- ordered Sn0.375Si0.125Ge0.5 [P-43m]: DFT-LDA shear modulus (Hill average) 37.37 GPa, Young's modulus (Hill average) 92.83 GPa, elastic constant C11 95.70 GPa, elastic constant C12 42.14 GPa, elastic constant C44 46.71 GPa
- ordered Ge0.5Si0.5C [P-6m2]: PBE+D3(BJ) (remark: without LO-TO splitting) highest zone-center phonon 920 cm⁻¹
- KScPb2O6 [Amm2]: MACE-MPA-0 (machine-learned potential) volume 16 Å³ per atom
- ordered Ta0.5Nb0.5P [Imm2]: DFT (r2SCAN) volume 16 Å³ per atom
- Ba3SnO4, nanosheet, uniaxially strained by +2% along a shortest lattice vector, transverse dimensions unchanged: DFT (PBEsol) (remark: doubtful) electron affinity 2.8 eV
- MgB2H8 [P-3m1]: hybrid DFT (HSE06) calculated smallest direct gap 6.151 eV
- SmZnSi [P4/nmm]: MACE-MPA-0 (machine-learned potential) formation energy -0.5 eV per atom
- wolframite-type magnesium tungsten oxide [P2/c]: DFT (PBEsol) (remark: without LO-TO splitting) highest zone-center phonon 902 cm⁻¹; vs experimental value: highest zone-centre phonon 916.8 cm⁻¹ (wolframite, highest Raman-active mode (Ag); infrared modes not listed, Raman spectroscopy)
- Bi2TiInO6 [Amm2]: DFT (PBEsol) density of states within about 0.2 eV of the Fermi level 0.333 states/eV per atom
- Y6ScGaN8 [C2/m], +1% uniaxial strain along [001]: DFT (PBE) lattice constant a 22.08 Å, lattice constant b 3.371 Å, lattice constant c 5.990 Å, density 5.697 g/cm³, mean distance to the nearest neighbour 2.356 Å, shortest distance from Y to its first shell of neighbours 2.372 Å
- GeSe, sheet, +2.25% biaxial strain in its plane: DFT-LDA energy relative to the unstrained cell 5.273 meV/atom, mean in-plane stress, positive in tension 0.893 N/m
- CrTiCN [Cm], +0.75% biaxial strain parallel to (001): DFT (PBEsol) longest distance from N to its first shell of neighbours 2.108 Å, strain normal to the (001) plane -0.432 %